Simulation summary

RPBE run on Cl at the (21-31) twin boundary in hcp Ru, 1.07 solute atoms per nm² (remark: the same calculation in r2SCAN missed its lab check) finished: segregation energy from its most stable site in bulk Ru (negative if bound) (most stable site) = -2.21 eV